Simulation summary

Calculations on SrAg6F8 (space group R-3) with evGW0@r2SCAN yield a theoretical max. energy gap near E$_{F}$ of 2.969 eV and a theoretical gap between the highest occupied and lowest unoccupied levels of 2.969 eV.
Calculations on CaLa$_{4}$Te$_{5}$ (space group #139) with DFT-PBEsol yield a lowest optical phonon frequency at Γ (imaginary shown as negative) of 25.22 cm^-1.
Calculations on Y$_{2}$Ir$_{3}$Ga (space group #194) with r2SCAN+D3(BJ)-ATM+SOC yield a density of states within about 0.4 eV of the Fermi energy of 0.622 states/eV per atom.
Calculations on InNiF$_{6}$ (10$\bar{1}$0) (space group #148) (d$_{slab}$ = 7.3 Å) with DFT-PBEsol yield a highest spin magnetic moment among all atomic sites of 1.930 μB.
Calculations on Li3LaAu4 (space group C2/m) with DFT-r2SCAN yield a density of states within about 0.4 eV of the Fermi energy of 0.361 states/eV per atom.
Calculations on N substituting for O (site 3 of 4) in MgZn3O4 (space group Pmc21) (1 in 16) with DFT-r2SCAN yield a total magnetic moment per cell of 1 μB and a highest spin magnetic moment among all atomic sites of 0.585 μB.
Calculations on Ti$_{2}$TaMo$_{2}$ (0001) (space group #166) (d$_{slab}$ = 9.2 Å) with SCAN+rVV10 yield a surface energy of 2.71 J m⁻².
Calculations on PbSnTe$_{2}$ (space group #38) with rSCAN yield a CBM effective mass of 0.19 m_e.
Calculations on ordered AlAs$_{0.8}$P$_{0.2}$ (space group #82) with DFT-HSE06 yield a volume of 22.3 Å³ per atom.
With DFT-HSE06, we obtain for Pt$_{3}$Ga (101) (space group #140) (d$_{slab}$ = 11.2 Å) an electron work function of 5.13 eV.
With AM05, we obtain for Nb$_{48}$Te$_{15}$Br (space group #200) a density of states within about 0.4 eV of the Fermi energy of 0.546 states/eV per atom.
Calculations on BeCuS2 (space group P-4m2) with DFT-PBEsol (remark: doubtful: the cell and its end members may not have kept one structure) yield a ΔH$_{mix}$ relative to BeS (F$\bar{4}$3m) and CuS (F$\bar{4}$3m) of 50.76 meV atom⁻¹.
Calculations on the (100) surface of YRh2Zn2 (space group P4/mbm) (18.0 Å film) with r2SCAN-L (remark: doubtful: it includes the strain energy of another functional's geometry) yield a surface energy of 1.72 J m⁻².
With r2SCAN+SOC, we obtain for AuCu$_{2}$SiS$_{4}$ (100) (space group #121) (d$_{slab}$ = 8.0 Å) (remark: doubtful: it includes the strain energy of another functional's geometry) a surface energy of 0.52 J m⁻².
Calculations on the (100) surface of AlZrTaO6 (space group P42nm) (4.7 Å film) with MACE-MPA-0 (machine-learned potential) yield a surface energy of 0.94 J m⁻².
Calculations on RhAs$_{2}$ (space group #14) with MACE-MPA-0 (machine-learned potential) yield a volume of 17.9 Å³ per atom.